hybrid DFT (HSE06) run on β-carborundum, Be(Si) center, net spin 1 μB at charge -1 and 0 μB at charge -2 (remark: such values missed their lab check) finished: E_rel (q = -1, from the q = -2 geometry) = 0.53 eV, S (q = -1, from the q = -2 geometry) = 9.0, energy of the effective phonon mode at charge -1, 1D configuration coordinate for the -1/-2 transition = 54 meV, E_rel (q = -2, from the q = -1 geometry) = 0.74 eV, S (q = -2, from the q = -1 geometry) = 9.5, energy of the effective phonon mode at charge -2, 1D configuration coordinate for the -1/-2 transition = 74 meV
BEEF-vdW on rev-vdW-DF2 geometries run on bare (0001)-oriented cobalt surface, ordered monolayer of the carboxylic acid C12H22O2 (R-COOH → RCOO* + ½ H2, R = undec-10-enyl) (remark: not checked against measurements; a small difference, which magnifies errors) finished: reaction energy per additional molecule as coverage goes from 3.81 to 4.76 nm⁻² (negative if favourable) = -1.1 eV, reaction energy per additional molecule as coverage goes from 4.76 to 5.44 nm⁻² (negative if favourable) = 0.0 eV